Simulation summary

Compound  Symmetry  Method  Result
BaAu2Al3  C2/m  DFT-r2SCAN  imaginary part of the dielectric constant due to interband transitions at 3 eV 13; imaginary part of the dielectric constant due to interband transitions at 5 eV 4.0
BaPt₃In₄  R-3m  DFT-r2SCAN  imaginary part of the dielectric constant due to interband transitions at 3 eV 11; imaginary part of the dielectric constant due to interband transitions at 5 eV 5.6
CaZn₂Al₃  P6/mmm  DFT-r2SCAN  imaginary part of the dielectric constant due to interband transitions at 0.5 eV 69; imaginary part of the dielectric constant due to interband transitions at 0.75 eV 57; imaginary part of the dielectric constant due to interband transitions at 1 eV 36; imaginary part of the dielectric constant due to interband transitions at 1.25 eV 25; imaginary part of the dielectric constant due to interband transitions at 1.5 eV 28; imaginary part of the dielectric constant due to interband transitions at 2 eV 28
V2FeRu  P4/mmm  DFT-r2SCAN  imaginary part of the dielectric constant due to interband transitions at 3 eV 32; imaginary part of the dielectric constant due to interband transitions at 5 eV 11
SrYNiO4  I4mm  r²SCAN+U  imaginary part of the dielectric constant due to interband transitions at 3 eV 1.4; imaginary part of the dielectric constant due to interband transitions at 5 eV 0.70
Mg₂Ir₃Al₉  Cmcm  DFT-r2SCAN  imaginary part of the dielectric constant due to interband transitions at 0.5 eV 61; imaginary part of the dielectric constant due to interband transitions at 0.75 eV 48; imaginary part of the dielectric constant due to interband transitions at 1 eV 34; imaginary part of the dielectric constant due to interband transitions at 1.25 eV 28; imaginary part of the dielectric constant due to interband transitions at 1.5 eV 19; imaginary part of the dielectric constant due to interband transitions at 2 eV 16
Ca₂Ni₄Ge₃As  P4mm  DFT-r2SCAN  imaginary part of the dielectric constant due to interband transitions at 0.5 eV 45; imaginary part of the dielectric constant due to interband transitions at 0.75 eV 26; imaginary part of the dielectric constant due to interband transitions at 1 eV 15; imaginary part of the dielectric constant due to interband transitions at 1.25 eV 12; imaginary part of the dielectric constant due to interband transitions at 1.5 eV 10; imaginary part of the dielectric constant due to interband transitions at 2 eV 8.6
Ta₂Nb₃Mo₄  P-3m1  DFT-r2SCAN  imaginary part of the dielectric constant due to interband transitions at 0.5 eV 95; imaginary part of the dielectric constant due to interband transitions at 0.75 eV 41; imaginary part of the dielectric constant due to interband transitions at 1 eV 33; imaginary part of the dielectric constant due to interband transitions at 1.25 eV 29; imaginary part of the dielectric constant due to interband transitions at 1.5 eV 25; imaginary part of the dielectric constant due to interband transitions at 2 eV 25
NiPtCuIn  F-43m  DFT-r2SCAN  imaginary part of the dielectric constant due to interband transitions at 3 eV 8.3; imaginary part of the dielectric constant due to interband transitions at 5 eV 8.5
LaCu₅Zn₇  Imm2  DFT-r2SCAN  imaginary part of the dielectric constant due to interband transitions at 3 eV 8.7; imaginary part of the dielectric constant due to interband transitions at 5 eV 6.7
Sc₂NiCu₃  R-3m  DFT-r2SCAN  imaginary part of the dielectric constant due to interband transitions at 0.5 eV 76; imaginary part of the dielectric constant due to interband transitions at 0.75 eV 44; imaginary part of the dielectric constant due to interband transitions at 1 eV 33; imaginary part of the dielectric constant due to interband transitions at 1.25 eV 28; imaginary part of the dielectric constant due to interband transitions at 1.5 eV 26; imaginary part of the dielectric constant due to interband transitions at 2 eV 15
Sc₂Ru₅InSi₂  P4/mbm  DFT-r2SCAN  imaginary part of the dielectric constant due to interband transitions at 0.5 eV 45; imaginary part of the dielectric constant due to interband transitions at 0.75 eV 23; imaginary part of the dielectric constant due to interband transitions at 1 eV 23; imaginary part of the dielectric constant due to interband transitions at 1.25 eV 16; imaginary part of the dielectric constant due to interband transitions at 1.5 eV 12; imaginary part of the dielectric constant due to interband transitions at 2 eV 15
Ta₄Nb₃Ni₆  R-3m  DFT-r2SCAN  imaginary part of the dielectric constant due to interband transitions at 0.5 eV 128; imaginary part of the dielectric constant due to interband transitions at 0.75 eV 97; imaginary part of the dielectric constant due to interband transitions at 1 eV 60; imaginary part of the dielectric constant due to interband transitions at 1.25 eV 44; imaginary part of the dielectric constant due to interband transitions at 1.5 eV 34; imaginary part of the dielectric constant due to interband transitions at 2 eV 23
GdZn2  Imma  DFT-r2SCAN  imaginary part of the dielectric constant due to interband transitions at 0.5 eV 78; imaginary part of the dielectric constant due to interband transitions at 0.75 eV 51; imaginary part of the dielectric constant due to interband transitions at 1 eV 32; imaginary part of the dielectric constant due to interband transitions at 1.25 eV 26; imaginary part of the dielectric constant due to interband transitions at 1.5 eV 21; imaginary part of the dielectric constant due to interband transitions at 2 eV 15
CrCo₂Ir  Cmcm  DFT-r2SCAN  imaginary part of the dielectric constant due to interband transitions at 3 eV 22; imaginary part of the dielectric constant due to interband transitions at 5 eV 7.6
La₅Ru₃Ge₂  I2₁3  DFT-r2SCAN  imaginary part of the dielectric constant due to interband transitions at 0.5 eV 55; imaginary part of the dielectric constant due to interband transitions at 0.75 eV 34; imaginary part of the dielectric constant due to interband transitions at 1 eV 32; imaginary part of the dielectric constant due to interband transitions at 1.25 eV 29; imaginary part of the dielectric constant due to interband transitions at 1.5 eV 26; imaginary part of the dielectric constant due to interband transitions at 2 eV 27